Computed values

Pt2Br3F5 (space group P-1, #2) by rev-vdW-DF2 → net magnetization 0.0 μB/atom
Re2Ca2LiCsO10 (space group Cmcm, #63) by DFT-r2SCAN → net magnetization 0.0 μB/atom